| Formula | Symmetry | System | Functional | Computed band gap [eV] |
|---|---|---|---|---|
| tetragonal Ge2 Sr1 | No. 141 | - | HSE06 hybrid DFT | 0.00 |
| orthorhombic Al3 Pt1 Ti1 W1 | No. 38 | - | HSE06 hybrid DFT | 0.00 |
| tetragonal Ge2 Hf1 O8 Zr1 | No. 82 | - | HSE12s | 6.32 |
| cubic Fe1 Mn1 Sn2 | No. 225 | - | r2SCAN meta-GGA | 0.00 |
| trigonal Ag1 Pd2 Sn2 | No. 164 | - | HISS+SOC | 0.00 |
| cubic Co3 In1 N1 | No. 221 | - | SOGGA | 0.00 |
| rhombohedral Al1 Bi1 Te1 Zn1 | No. 160 | on the lattice of ZnAlSbTe | HSE06 hybrid DFT | 1.23 |
| Pd2CuIn | I4/mmm | - | HSE06 hybrid DFT | 0.00 |
| orthorhombic Ba1 Mg2 Se3 | No. 71 | - | TASK | 3.05 |
| monoclinic Ba2 Ca1 Mg1 Se4 | No. 10 | - | HSE06 hybrid DFT | 2.63 |
| trigonal Ca1 Mg2 Sb2 | No. 164 | - | GLLB-SC | 1.72 |
| tetragonal Au3 Mn1 S4 | No. 121 | - | PBEsol+DMFT | 0.00 |
| orthorhombic Ag1 In1 Sn1 | No. 38 | - | HSE06 hybrid DFT | 0.00 |
| monoclinic Al3 As2 Ga1 Sb2 | No. 8 | - | HSE06 hybrid DFT | 1.11 |
| monoclinic Ag3 Cd1 Pt6 | No. 6 | +2.25% biaxial strain in the (010) plane, other dimensions held | DFT-LDA | 0.00 |
| rhombohedral Ge1 In2 S2 Te2 | No. 160 | - | HISS | 0.00 |